First-principles data

DFT-r2SCAN run on VNiB (Pnma) finished: rigidity modulus = 179 GPa, E-modulus = 443 GPa
r²SCAN+rVV10 run on CdSi4P4Cl2 (P-3m1) finished: rigidity modulus = 24 GPa, E-modulus = 58 GPa
DFT-r2SCAN run on V2Ru (I4/mmm) finished: rigidity modulus = 113 GPa, E-modulus = 296 GPa
DFT-PBE run on La2Mg (I4/mmm) finished: rigidity modulus = 17 GPa, E-modulus = 43 GPa
r²SCAN+U run on Li2VIO7 (P-1) finished: rigidity modulus = 29 GPa, E-modulus = 77 GPa
r²SCAN+rVV10 run on TlInO2 (Ima2) finished: rigidity modulus = 20 GPa, E-modulus = 52 GPa
DFT-PBE run on V2Ga (I4/mcm) finished: rigidity modulus = 82 GPa, E-modulus = 209 GPa
r²SCAN+rVV10 run on Zn4TlAs3 (P4/mmm) finished: rigidity modulus = 18.6 GPa, E-modulus = 49.2 GPa